DFT results

compound, case, theory, remark, relative energy with respect to the bulk rutile phase (P42/mnm) [meV per cation]
a free-standing (001) film of 12 cation layers cut from rutile (P42/mnm) TiO2, bare, r²SCAN+rVV10, not checked against measurements; these methods wrongly put other TiO2 phases below rutile, 369.5